perovskite GdMnO3(100) surface by r2SCAN meta-GGA → ionization energy 4.47 eV